Computed values

Within r2SCAN meta-GGA, Ag3CuF6 (R-3, rhombohedral) (remark: elastically unstable) is found to have a theoretical density of 5.75 g/cm³.
Within r2SCAN+rVV10, VPS4 (C2/m, monoclinic) is found to have a theoretical density of 2.83 g/cm³.
Ba2Pd3AuSn4 (P-4m2, tetragonal) was studied in r2SCAN meta-GGA, where its theoretical density equals 8.45 g/cm³.
Within r2SCAN meta-GGA, SrTcO3 (Imma, orthorhombic) is found to have a theoretical density of 6.27 g/cm³.
Ba2Ti3O8 (C2/m) was studied in r2SCAN meta-GGA, where its theoretical density equals 4.83 g/cm³. In experiments on Ba2Ti3O8 (phase not stated), the density is 5.91 g/cm³.
Within r2SCAN meta-GGA, Sr3La3Zn2RuO12 (Cm, monoclinic) is found to have a theoretical density of 6.28 g/cm³.
Ba2Ir3PtSn4 (P-4m2, tetragonal) was studied in r2SCAN meta-GGA, where its theoretical density equals 10.7 g/cm³.
Within r2SCAN+rVV10, InSn4As5 (R3m, rhombohedral) is found to have a theoretical density of 4.98 g/cm³.
Ag2Rh2TiS6 (C2/m, monoclinic) was studied in r2SCAN meta-GGA (remark: elastically unstable), where its theoretical density equals 5.33 g/cm³.
AgAu2F8 (C2, monoclinic) was studied in r2SCAN meta-GGA, where its theoretical density equals 6.61 g/cm³.
Within r2SCAN meta-GGA, CsDy2Cu3S5 (Cmcm, orthorhombic) is found to have a theoretical density of 5.77 g/cm³.
Within r2SCAN meta-GGA, BaGaTaO5 (C2/c, monoclinic) (remark: elastically unstable) is found to have a theoretical density of 6.72 g/cm³.
Within r2SCAN+rVV10, Bi3SiS6 (Cmc21) is found to have a theoretical density of 5.70 g/cm³.
V5Ru6Zn (Immm) was studied in r2SCAN meta-GGA, where its theoretical density equals 9.62 g/cm³.
SbP2O7 (P21) was studied in r2SCAN meta-GGA, where its theoretical density equals 3.48 g/cm³.
Within r2SCAN meta-GGA, Mn5SiP2 (Immm, orthorhombic) is found to have a theoretical density of 5.57 g/cm³.
BaCu2Sb2 (I4/mmm, tetragonal) was studied in r2SCAN meta-GGA, where its theoretical density equals 7.10 g/cm³.
La2Pt3ZnSn4 (P-4m2) was studied in r2SCAN meta-GGA, where its theoretical density equals 10.2 g/cm³.
Within r2SCAN+U, SrCaMnNbO6 (I-4m2, tetragonal) is found to have a theoretical density of 5.00 g/cm³.
AgMnO3 (Cmmm) was studied in r2SCAN+U (remark: elastically unstable), where its theoretical density equals 6.45 g/cm³.
YPt2GeSi (P4/nmm, tetragonal) was studied in r2SCAN meta-GGA, where its theoretical density equals 10.8 g/cm³.
Within r2SCAN+U, V(SO4)2 (P1) is found to have a theoretical density of 2.82 g/cm³.
Within r2SCAN meta-GGA, TlTiWO5F (Ima2) is found to have a theoretical density of 6.52 g/cm³.
Ti4MnPd (P4/mmm, tetragonal) was studied in r2SCAN meta-GGA, where its theoretical density equals 6.25 g/cm³.